Simulation summary

Within r2SCAN, copper substituted for nickel at the coincidence-site-lattice (CSL) interface of NiAl(110) and Ru(0001) (lowest-energy site, 1 solute per 0.93 nm², 8:15 coincidence of surface cells, 30° rotation, Ru strained -0.2% and -2.2%) (remark: an idealized interface, with no sites tried inside the Ru) is found to have a shortest Cu-Al distance from the solute of 2.42 Å, a shortest Cu-Ni distance from the solute of 2.45 Å, a shortest Cu-Ru distance from the solute of 2.48 Å, a Bader charge of the Cu solute of -0.84 e and a Voronoi volume of the Cu solute of 12.9 Å³.